Calculated properties

- the reaction HCOOH* → HCO* + OH* on Mo(110) precovered with 10.7 O per nm², 1.12 nm² cell: r2SCAN+rVV10//rev-vdW-DF2 (remark: the same calculation in rev-vdW-DF2 missed its lab check on clean surfaces' barriers; the layer has a lower arrangement that the search missed; the barrier may be far too high, as the path may not begin at the reactant's lowest pose; counts from the reactant's rearranged layer; the top may be too high, as its layer is in a higher form than the reactant's) transition-state energy relative to the separately adsorbed products 2.53 eV, ΔΔE_TS (covered − clean, each vs. gas phase) 1.14 eV
- HCl(a) → Cl(a) + H(a) on the Rh(111) surface predosed with nitrogen to a coverage of 6.0 atoms/nm², surface cell area 1.01 nm²: RPBE//rev-vdW-DF2 (remark: the layer rearranges into a lower form than its reference; the layer has a lower arrangement that the search missed) transition-state energy relative to the separately adsorbed products 0.52 eV